Computed values

Compound & Symmetry & Functional & Result \\
\hline
Y5PTe5 & C2/m & r2SCAN+rVV10 & interband ε2 (3 eV) 7.3; interband ε2 (5 eV) 8.2 \\
LaMgSi & Pnma & r2SCAN & interband ε2 (0.5 eV) 37; interband ε2 (0.75 eV) 19; interband ε2 (1 eV) 15; interband ε2 (1.25 eV) 19; interband ε2 (1.5 eV) 21; interband ε2 (2 eV) 20 \\
monoclinic Ca3Rh2Ga4 & C2/m & r2SCAN & interband ε2 (3 eV) 8.0; interband ε2 (5 eV) 5.2 \\
rhombohedral Ba3Mg2In7 & R-3m & r2SCAN & interband ε2 (0.5 eV) 71; interband ε2 (0.75 eV) 56; interband ε2 (1 eV) 42; interband ε2 (1.25 eV) 36; interband ε2 (1.5 eV) 30; interband ε2 (2 eV) 19 \\
AgGa4Al3 & C2/m & r2SCAN & interband ε2 (0.5 eV) 184; interband ε2 (0.75 eV) 120; interband ε2 (1 eV) 72; interband ε2 (1.25 eV) 50; interband ε2 (1.5 eV) 42; interband ε2 (2 eV) 25 \\
rhombohedral Sc4Rh2PtZn & R-3m & r2SCAN & interband ε2 (0.5 eV) 116; interband ε2 (0.75 eV) 70; interband ε2 (1 eV) 33; interband ε2 (1.25 eV) 16; interband ε2 (1.5 eV) 10; interband ε2 (2 eV) 8.1 \\
Sc2MgRh3 & P-3m1 & r2SCAN & interband ε2 (3 eV) 7.9; interband ε2 (5 eV) 13 \\
orthorhombic Ru2Ir & Cmcm & r2SCAN & interband ε2 (0.5 eV) 73; interband ε2 (0.75 eV) 51; interband ε2 (1 eV) 41; interband ε2 (1.25 eV) 36; interband ε2 (1.5 eV) 40; interband ε2 (2 eV) 46 \\
Ca2Cu2Sn3 & Cmcm & r2SCAN & interband ε2 (0.5 eV) 25; interband ε2 (0.75 eV) 17; interband ε2 (1 eV) 16; interband ε2 (1.25 eV) 12; interband ε2 (1.5 eV) 14; interband ε2 (2 eV) 22 \\
orthorhombic La5SbSe4 & Immm & r2SCAN+rVV10 & interband ε2 (0.5 eV) 16; interband ε2 (0.75 eV) 5.0; interband ε2 (1 eV) 2.7; interband ε2 (1.25 eV) 1.8; interband ε2 (1.5 eV) 1.9; interband ε2 (2 eV) 3.3 \\
orthorhombic GST-415 & Immm & r2SCAN+rVV10 & interband ε2 (0.5 eV) 100; interband ε2 (0.75 eV) 70; interband ε2 (1 eV) 63; interband ε2 (1.25 eV) 112; interband ε2 (1.5 eV) 84; interband ε2 (2 eV) 31 \\
tetragonal YZn4Ga3 & P4/mmm & r2SCAN & interband ε2 (3 eV) 22; interband ε2 (5 eV) 5.9 \\